Calculated properties

Calculations on tetragonal LaZn2Ga2 (I4/mmm) with r2SCAN yield an energy of formation of -0.59 eV per atom.